At the r2SCAN on HSE06 geometries level, the Al_Hf-V_O associate in monoclinic hafnia (charge 0, spin 1/2, on the O site with 3 Hf at a mean 2.08 Å, about C1 symmetry, nucleus: O with 1 Al at 1.84 Å and 2 Hf at 2.04 to 2.14 Å, 4.02 Å from the atom with the most spin) shows a quadrupolar coupling constant χ of oxygen-17 of -1.30 MHz and a ∫(ρ↑ − ρ↓) dV over the atom's Voronoi cell of 0.026 electrons.
At the r2SCAN on HSE06 geometries level, interstitial Si in α-quartz SiO2 (P3221) (charge +3, spin 1/2, about C1 symmetry, nucleus: O with 2 Si at 1.62 to 1.65 Å, 2.53 Å from the atom with the most spin) (remark: this charge is never the stable one) shows a quadrupolar coupling constant χ of oxygen-17 of -4.21 MHz and a ∫(ρ↑ − ρ↓) dV over the atom's Voronoi cell of 0.099 electrons.